Simulation summary

[r2SCAN ΔSCF] amorphous form of InGaZnO4, O atom (neighbours Ga at 1.85 Å (which has 4 O), Zn at 2.01 Å (4 O), Ga at 2.09 Å (5 O), Zn at 2.21 Å (5 O); 3.75 Å from the defect) at an O vacancy (charge 0; the missing O was bonded to 2 In and 1 Zn; nearest metals In at 1.8 Å, In at 1.8 Å, Zn at 2.9 Å, Zn at 3.4 Å and Ga at 3.6 Å) (remark: not checked against measurements; a learned potential made the glass): O 1s XPS binding energy shift vs. the mean over O atoms in the defect-free film = 0.11 eV